At the r2SCAN+rVV10 level, a polar o-phase (Pca21) HfO₂ (010) film with 6 layers of metal ions and vacuum on both sides (unpassivated film, in-plane lattice biaxially strained by +1.5%, c is the polar axis) (remark: not checked against measurements; it may have no barrier to the lower form; only metastable; the k-mesh can miss a band edge) shows an electron affinity from the bulk CBM, averaged over both surfaces of 3.06 eV.
At the one-shot HSE06 on r2SCAN+rVV10 orbitals and geometries level, a free-standing (111) film of 3 cation layers cut from polar orthorhombic (Pca21) Hf0.5Zr0.5O2 (polar axis c, Hf and Zr in alternate planes, with 4 × (O replaced by 2 F) on each face per 45 Å² cell) (remark: not checked against measurements; it may have no barrier to the lower form; only metastable; the k-mesh can miss a band edge) shows a bulk-referenced electron affinity (positive polarization face) of 4.14 eV and an electron affinity (EA) based on the bulk conduction band edge, on the face with negative polarisation charge of 3.97 eV.
According to HSE06 on r2SCAN+rVV10 geometries, an unsupported (100) nanosheet comprising 6 cationic layers of antipolar Pbca-ZrO₂ (bare slab, lateral cell dimensions optimized, areas based on the original cut, indices in the 10.1 × 5.3 × 5.1 Å basis) (remark: not checked against measurements; the k-mesh can miss a band edge) has an electron affinity from the bulk CBM, averaged over both surfaces of 3.16 eV.